formula; case; theory; remark; result
thermal ALD of NiAl on Al/Ni-terminated NiAl(110) from Ni(EtCp)2, then Al(C2H5)3; doses: 10 Pa for 2 s then 100 Pa for 10 s, with 5 s purges; a mean-field microkinetic model on RPBE//rev-vdW-DF2 (worse than guessing on published processes); "this model missed its lab check; growth from the precursor alone may be false; the model has no sink for the precursor's carbon, so any that stays limits growth; no growth of NiAl, with solid C favoured; that may be false, as this functional puts deposition too far uphill; not yet steady"; "net per-cycle Al growth at 400 °C 0.0091 atoms/nm²; net per-cycle Ni growth at 400 °C 0.00 atoms/nm²"
IrAl-on-IrAl(110) thermal ALD (Al/Ir-terminated starting surface, IrF6 pulse, then AlI3 pulse, then H2 pulse); doses: 10 Pa for 2 s then 100 Pa for 10 s then 100 Pa for 10 s, with 5 s purges; a mean-field microkinetic model on r²SCAN+rVV10//rev-vdW-DF2 (worse than guessing on published processes); "this model missed its lab check; saturation is unsure, as dense layers rebuild the surface; self-limited growth, off the film's composition, with solid AlF3 favoured"; "net per-cycle Al growth at 200 °C 0.00 atoms/nm²; net per-cycle Ir growth at 200 °C 0.99 atoms/nm²; net per-cycle Al growth at 300 °C 0.00 atoms/nm²; net per-cycle Ir growth at 300 °C 1.3 atoms/nm²"
thermal ALD of RuAl on Al-terminated RuAl(100) from Ru(C6H6)(chd), then AlH3(N(CH3)3); doses: 10 Pa for 2 s then 100 Pa for 10 s, with 5 s purges, chd: 1,3-cyclohexadiene; a mean-field microkinetic model on rev-vdW-DF2 (worse than guessing on published processes); "this model missed its lab check; growth from the precursor alone may be false; the model has no sink for the precursor's carbon, so any that stays limits growth; some by-products' volatility is assumed; the cycles deposit an excess of the co-reactant's metal, with solid Al4C3 favoured; the co-reactant alone keeps depositing its own metal"; "net per-cycle Al growth at 200 °C 14 atoms/nm²; net per-cycle Ru growth at 200 °C 0.00 atoms/nm²"
thermal ALD of CuAl2 on Al-terminated θ-CuAl2(001) from Cu(hfac)(vtms), then Al(CH3CH(CH2)CH3)3; doses: 10 Pa for 2 s then 100 Pa for 10 s, with 5 s purges, hfac: hexafluoroacetylacetonate, vtms: vinyltrimethylsilane, SiC5H12; a mean-field microkinetic model on rev-vdW-DF2 (worse than guessing on published processes); "this model missed its lab check; the model has no sink for the precursor's carbon, so any that stays limits growth; saturation is unsure, as dense layers rebuild the surface; no growth of CuAl2, with solid C favoured; that may be false, as this functional puts deposition too far uphill; the co-reactant alone keeps depositing its own metal"; "net per-cycle Al growth at 300 °C 0.00 atoms/nm²; net per-cycle Cu growth at 300 °C 0.00 atoms/nm²"
CoAl grown by thermal ALD on Al/Co-terminated CoAl(110) with sequential pulses of Co(Me-AMD)2, AlI3 and finally H2; doses: 10 Pa for 2 s then 100 Pa for 10 s then 100 Pa for 10 s, with 5 s purges, Me-amd: N,N'-dimethylacetamidinate; a mean-field microkinetic model on optB88-vdW//rev-vdW-DF2 (worse than guessing on published processes); "this model missed its lab check; the model has no sink for the precursor's carbon, so any that stays limits growth; self-limited growth, off the film's composition"; "net per-cycle Al growth at 300 °C 0.11 atoms/nm²; net per-cycle Co growth at 300 °C 4.3 atoms/nm²; net per-cycle Al growth at 400 °C 2.7 atoms/nm²; net per-cycle Co growth at 400 °C 4.5 atoms/nm²"
thermal ALD of RhAl on Al/Rh-terminated RhAl(110) from Rh(CH2CHCH2)(CO)2, then Al(CH3CH(CH2)CH3)3; doses: 10 Pa for 2 s then 100 Pa for 10 s, with 5 s purges; a mean-field microkinetic model on r²SCAN+rVV10//rev-vdW-DF2 (worse than guessing on published processes); "this model missed its lab check; the model has no sink for the precursor's carbon, so any that stays limits growth; no growth of RhAl, with solid C favoured; that may be false, as this functional puts deposition too far uphill; not yet steady"; "net per-cycle Al growth at 100 °C 0.00 atoms/nm²; net per-cycle Rh growth at 100 °C 0.00 atoms/nm²"
thermal ALD of Al3Ti on Al-terminated Al3Ti(110) from Ti(CH3)Cl3, then Al(N(CH3)2)3, then H2; doses: 10 Pa for 2 s then 100 Pa for 10 s then 100 Pa for 10 s, with 5 s purges; a mean-field microkinetic model on r²SCAN+rVV10//rev-vdW-DF2 (worse than guessing on published processes); "this model missed its lab check; the model has no sink for the precursor's carbon, so any that stays limits growth; saturation is unsure, as dense layers rebuild the surface; no growth of Al3Ti, with solid TiC favoured; that may be false, as this functional puts deposition too far uphill; not yet steady"; "net per-cycle Al growth at 100 °C -0.014 atoms/nm²; net per-cycle Ti growth at 100 °C 0.071 atoms/nm²"
thermal ALD of Al3Ta on Al-terminated Al3Ta(110) from TaCl5, then AlI3, then H2; doses: 10 Pa for 2 s then 100 Pa for 10 s then 100 Pa for 10 s, with 5 s purges; a mean-field microkinetic model on rev-vdW-DF2 (worse than guessing on published processes); "this model missed its lab check; saturation is unsure, as dense layers rebuild the surface; no growth of Al3Ta, with solid Ta3I7 favoured; that may be false, as this functional puts deposition too far uphill"; "net per-cycle Al growth at 200 °C 0.00 atoms/nm²; net per-cycle Ta growth at 200 °C 0.14 atoms/nm²"
thermal ALD of TiAl on Al-terminated γ-TiAl(110) from Ti(C6H6)2, then Al(CH3CH(CH2)CH3)3; doses: 10 Pa for 2 s then 100 Pa for 10 s, with 5 s purges; a mean-field microkinetic model on r²SCAN+rVV10//rev-vdW-DF2 (worse than guessing on published processes); "this model missed its lab check; the model has no sink for the precursor's carbon, so any that stays limits growth; saturation is unsure, as dense layers rebuild the surface; the slab's lower magnetic state isn't used; no growth of TiAl, with solid TiC favoured; that may be false, as this functional puts deposition too far uphill; the co-reactant alone keeps depositing its own metal; not yet steady; the lack of growth may be false, as a ligand can't leave in the model"; "net per-cycle Al growth at 200 °C 0.00 atoms/nm²; net per-cycle Ti growth at 200 °C 0.00 atoms/nm²"
thermal ALD of Al3Sc on Al/Sc-terminated Al3Sc(111) using ScI3 and then Al(C2H5)3; doses: 10 Pa for 2 s then 100 Pa for 10 s, with 5 s purges; a mean-field microkinetic model on r²SCAN+rVV10//rev-vdW-DF2 (worse than guessing on published processes); "this model missed its lab check; the cycles deposit an excess of the co-reactant's metal, with solid C favoured; the co-reactant alone keeps depositing its own metal"; "net per-cycle Al growth at 400 °C 1.3 atoms/nm²; net per-cycle Sc growth at 400 °C 0.00 atoms/nm²"